DFT results

H_i near the a-Hf0.5Zr0.5O2/a-SiO2 interface, 0.1 Å into the amorphous Hf0.5Zr0.5O2 from interface 1, bonded to 1 O at charge +1, bonded to 1 Hf at charge -1, Fermi level at the VBM of amorphous Hf0.5Zr0.5O2, against H2 molecules / r2SCAN (remark: one site in one model; its depth differs with its charge; not checked against measurements) / formation energy of the defect with charge q = +1 -2.25 eV
F_O defect in melt-quenched amorphous InGaZnO4 (quench rate: 3 K/ps), at an O site originally bonded to Zn at 2.02 Å, In at 2.07 Å, Zn at 2.10 Å, In at 2.12 Å, Fermi level at the conduction band minimum, against ½F2 and ½O2 / r2SCAN (remark: a learned potential made the glass; not checked against measurements; one site in one model) / formation energy at charge +1 -1.20 eV
SiBrCl2 adsorbed on the Si-terminated TiSi(210) surface (b < c < a) / RPBE//rev-vdW-DF2 (remark: the same calculation in rev-vdW-DF2 missed its lab check) / formation energy referenced to gas-phase HCl, SiH4, HBr and H2 -2.72 eV
Ni(tmeda)(CH3)Cl adsorbed on Al/Ni-terminated NiAl(110), tmeda: tetramethylethylenediamine / r²SCAN+rVV10//rev-vdW-DF2 (remark: the same calculation in rev-vdW-DF2 missed its lab check; a bond is so stretched that an adsorbate may be little more than its pieces) / energy of formation from Ni(s), CH4(g), NH3(g), HCl(g) and H2(g) 5.59 eV
an interstitial N2 molecule in amorphous In-Ga oxide (In:Ga = 1:5), at a site beside a void where it rests at charge 0 as an N2 molecule, with N bonded to no metal, and N bonded to no metal, Fermi level at the conduction band minimum, against N2 gas / HSE06 (remark: a learned potential made the glass; not checked against measurements; without dispersion; one site in one model) / formation energy at charge 0 1.57 eV
CH2C/Ni(111) adsorption system / RPBE//rev-vdW-DF2 (remark: the same calculation in rev-vdW-DF2 missed its lab check) / formation energy (reference species: CH4(g), H2(g)) 2.77 eV
NH2 adsorbed on Ru(0001) precovered with 1.9 (EtCp) per nm², 1.59 nm² cell / r²SCAN+rVV10//rev-vdW-DF2 (remark: the same calculation in rev-vdW-DF2 missed its lab check on clean surfaces) / formation energy (reference species: NH3(g), H2(g)) -0.57 eV
N on O's site in amorphous In-Ga oxide (In:Ga = 3:1), at an O site originally bonded to Ga at 2.01 Å, In at 2.07 Å, In at 2.08 Å, In at 2.28 Å, Fermi level at the conduction band minimum, against ½N2 and ½O2 / HISS (remark: a learned potential made the glass; not checked against measurements, and a related check on crystals missed; one site in one model) / formation energy at charge +1 5.91 eV / formation energy at charge -1 3.74 eV
substitutional Y on an Al site near the amorphous Al2O3/amorphous In3GaZn2O8 interface, 0.5 Å into the amorphous In3GaZn2O8 from interface 1, at a site bonded to 5 O, Fermi level at the VBM of amorphous In3GaZn2O8, against hcp Y and fcc Al / HISS (remark: one site in one model; a hybrid's energy for a metal is a doubtful reference; not checked against measurements) / formation energy of the defect with charge q = 0 -0.58 eV
cyclic adsorbate cyclo[C(CF3)CHC(CF3)OSiO] on a Rh(111) slab / RPBE//rev-vdW-DF2 (remark: the same calculation in rev-vdW-DF2 missed its lab check) / formation energy against HF(g), CH4(g), H2O(g), SiH4(g) and H2(g) 10.04 eV
CH2OH/Ir(111) adsorption system / RPBE//rev-vdW-DF2 (remark: the same calculation in rev-vdW-DF2 missed its lab check) / formation energy w.r.t. CH4(g) + H2O(g) + H2(g) 1.61 eV
C2 on Si-terminated Mo3Si(110) / RPBE//rev-vdW-DF2 (remark: the same calculation in rev-vdW-DF2 missed its lab check) / formation energy (reference species: CH4(g), H2(g)) 4.11 eV
Sc(C2H4)I2 on the Al/Sc-terminated (111) surface of Al3Sc / optB88-vdW//rev-vdW-DF2 (remark: the same calculation in rev-vdW-DF2 missed its lab check) / reaction energy to form it from solid scandium and gaseous CH4, HI and H2 -3.97 eV
chlorine substituting for oxygen in amorphous indium gallium zinc oxide (In:Ga:Zn = 1:3:6), at an O site originally bonded to In at 2.12 Å, Zn at 2.15 Å, In at 2.29 Å, In at 2.41 Å, Fermi level at the conduction band minimum, against ½Cl2 and ½O2 / HISS (remark: a learned potential made the glass; not checked against measurements; one site in one model) / formation energy at charge -1 0.08 eV
CH3NC(CH3)(O)NCH3/Cu(111) adsorption system / rev-vdW-DF2 (remark: this method missed its lab check) / formation energy referenced to gas-phase CH4, NH3, H2O and H2 5.62 eV
fluorine substituting for oxygen in amorphous indium gallium zinc oxide (In:Ga:Zn = 1:1:4), at an O site originally bonded to Zn at 1.94 Å, Zn at 1.99 Å, Zn at 2.01 Å, Zn at 2.02 Å, Fermi level at the conduction band minimum, against ½F2 and ½O2 / HSE06 (relaxed in HSE06) (remark: a learned potential made the glass; not checked against measurements; one site in one model; may include the glass's own relaxation; in a larger cell the conduction band may take its electrons) / formation energy at charge -1 0.69 eV
Al(Me-amd) adsorbed on Al/Co-terminated CoAl(110), Me-amd: N,N'-dimethylacetamidinate / RPBE//rev-vdW-DF2 (remark: the same calculation in rev-vdW-DF2 missed its lab check) / reaction energy to form it from solid aluminum and gaseous CH4, NH3 and H2 3.19 eV
Ti(N(CH3)2)2(HCl)(NH2) adsorbed on N/Ti-terminated TiN(100) / optB88-vdW//rev-vdW-DF2 (remark: the same calculation in rev-vdW-DF2 missed its lab check; some starts fell apart, so it may be short-lived) / energy of formation from Ti(s), CH4(g), NH3(g), HCl(g) and H2(g) -0.40 eV
TiSi2 in Fddd, #70, V_{Si}^{×} center, rich limits set by the pure elements or spontaneous vacancies, ignoring other compounds / RPBE on r²SCAN geometries (remark: not checked against measurements) / Ti-rich formation energy 1.56 eV / Si-rich formation energy 2.34 eV
CH2CCHC(CH2)O/Mo(111) adsorption system / optB88-vdW//rev-vdW-DF2 (remark: the same calculation in rev-vdW-DF2 missed its lab check) / formation energy w.r.t. CH4(g) + H2O(g) + H2(g) 3.07 eV
TaCl2 adsorbed on Al-terminated Al3Ta(110) / r²SCAN+rVV10//rev-vdW-DF2 (remark: the same calculation in rev-vdW-DF2 missed its lab check) / formation energy referenced to solid Ta and gas-phase HCl and H2 -2.29 eV
cyclo[CH(SiH)CHCHCHCH] adsorbed on Si-terminated ZrSi2(021) (axes c < a < b) / RPBE//rev-vdW-DF2 (remark: the same calculation in rev-vdW-DF2 missed its lab check) / formation energy w.r.t. SiH4(g) + CH4(g) + H2(g) 6.54 eV
O interstitial in amorphous Ga2O3, at a site where it rests at charge 0 as a peroxide ion, with O bonded to Ga at 1.92 Å, Ga at 2.08 Å, and O bonded to Ga at 1.89 Å, Ga at 2.10 Å, Fermi level at the conduction band minimum, against ½O2 / DD-PBE0 (remark: a learned potential made the glass; not checked against measurements, and a related check on crystals missed; a single hole may be bound too weakly; one site in one model) / formation energy at charge -1 -0.62 eV
Cl on O's site in amorphous In-Zn oxide (In:Zn = 2:1), at an O site originally bonded to In at 2.07 Å, In at 2.15 Å, In at 2.23 Å, In at 2.52 Å, Fermi level at the conduction band minimum, against ½Cl2 and ½O2 / HSE06 (relaxed in HSE06) (remark: a learned potential made the glass; not checked against measurements; one site in one model; the ion has left its site, so it's more like an interstitial near a neutral vacancy; includes a lasting rearrangement of the glass) / formation energy at charge -1 2.85 eV
CHNCHC adsorbed on Co/Si-terminated CoSi(100) / r²SCAN+rVV10//rev-vdW-DF2 (remark: the same calculation in rev-vdW-DF2 missed its lab check; the slab's lower magnetic state isn't used) / formation energy w.r.t. CH4(g) + NH3(g) + H2(g) 4.82 eV
adsorbed cyclic CH(SiI)CHCHCHCH on the NiSi(111) surface exposing both Ni and Si / r²SCAN+rVV10//rev-vdW-DF2 (remark: the same calculation in rev-vdW-DF2 missed its lab check) / formation energy referenced to gas-phase HI, SiH4, CH4 and H2 3.61 eV
SiN on Al-terminated Al3Ti(110) / rev-vdW-DF2 (remark: this method missed its lab check) / formation energy w.r.t. NH3(g) + SiH4(g) + H2(g) -0.79 eV
chlorine substituting for oxygen in amorphous indium gallium zinc oxide (In:Ga:Zn = 1:2:1), at an O site originally bonded to Ga at 1.84 Å, Ga at 1.93 Å, In at 2.10 Å, Zn at 2.30 Å, Fermi level at the conduction band minimum, against ½Cl2 and ½O2 / HSE06 (relaxed in HSE06) (remark: a learned potential made the glass; not checked against measurements; one site in one model; the ion has left its site, so it's more like an interstitial near a neutral vacancy; includes a lasting rearrangement of the glass) / formation energy at charge -1 3.18 eV
CCCC on the Al-terminated (001) surface of θ-phase CuAl2 / r²SCAN+rVV10//rev-vdW-DF2 (remark: the same calculation in rev-vdW-DF2 missed its lab check) / formation energy (reference species: CH4(g), H2(g)) 7.95 eV
CH3CH2CH2 on Al-terminated RuAl(100) / optB88-vdW//rev-vdW-DF2 (remark: the same calculation in rev-vdW-DF2 missed its lab check) / formation energy (reference species: CH4(g), H2(g)) 1.23 eV
CH3CH2CH2C adsorbed on Al-terminated γ-TiAl(110) / RPBE//rev-vdW-DF2 (remark: the same calculation in rev-vdW-DF2 missed its lab check) / formation energy (reference species: CH4(g), H2(g)) 3.80 eV
CH3N(CH)CHCH(O)N(CH3)CH3/Co(0001) adsorption system / r²SCAN+rVV10//rev-vdW-DF2 (remark: the same calculation in rev-vdW-DF2 missed its lab check) / formation energy referenced to gas-phase CH4, NH3, H2O and H2 6.83 eV